Within PBE, Y3Sc4N7 [C2/m] (-3.6% biaxial strain in the (001) plane, other dimensions held) is found to have a mean in-plane stress (negative in compression) of -19.24 GPa.
tantalum(V) oxide [Cmmm, No. 65] (started as P2/m) was studied in PBE, where its ΔE relative to Cmmm equals 0.00 meV atom⁻¹.
Within PBE+D3(BJ), NbMoS4 [R3m] is found to have a volume per atom of 17.7 A^3/atom.
Si<sub>5</sub>C<sub>3</sub> [P-43m, No. 215] was studied in PBE, where its volume per atom equals 12.9 A^3/atom.